1. Al1 N1, Mg–Sc complex (MgAl–ScAl), charge 0, spin 1/2, about Cs symmetry, nucleus: Al with 4 N at 1.87 to 1.91 Å, 1.91 Å from the atom with the most spin, mean of 2 alike: HSE (remark: the isotropic part lacks core polarization) aluminum-27 A-tensor principal value closest to zero -23.2 MHz, principal ²⁷Al hyperfine coupling of second-largest magnitude -26.2 MHz, principal ²⁷Al hyperfine coupling of largest magnitude -27.2 MHz